Computed values

When a (120) slab of Bi3MnNb12O36 in P1 is calculated with r2SCAN (remark: perhaps lowered by a distortion), the surface energy is 0.9 J/m2.
When a (010) slab of In7La3Pd4 in C2/m is calculated with r2SCAN+rVV10, the surface energy is 1.2 J/m2.
When a (101) slab of Ag2NbO6Ta in P4/mmm is calculated with r2SCAN, the surface energy is 1.0 J/m2.
We ran r2SCAN on a (010) slab of Mg3Al4Ir(HPO4)4(PO4)4·8H2O in P1 (remark: perhaps lowered by a distortion) and found that its surface energy is 0.7 J/m2.
We ran r2SCAN+rVV10 on a (101) slab of F3MgNa in Pnma and found that its surface energy is 0.8 J/m2.
We ran RPBE on a (11-22) slab of AgPd5Sn3 in P6_3/mcm and found that its surface energy is 0.7 J/m2.
When a (131) slab of IrOTi3 in Cmcm is calculated with r2SCAN, the surface energy is 2.1 J/m2.
When the (001) surface of ZrOsSi in Pnma is calculated with r2SCAN, the surface energy is 2.6 J/m2.
When a (112) slab of Ag8Al4Tb in I4/mmm is calculated with r2SCAN, the surface energy is 0.9 J/m2.
We ran r2SCAN on the (101) surface of Bi16O25 in I-42m (remark: perhaps lowered by a distortion) and found that its surface energy is 0.3 J/m2.
When a (110) slab of I4Li2Sr in Cmmm is calculated with r2SCAN+rVV10 (remark: may be polar), the surface energy is 0.5 J/m2.
We ran r2SCAN on a (001) slab of O5SnTi2 in Pmmn and found that its surface energy is 0.5 J/m2.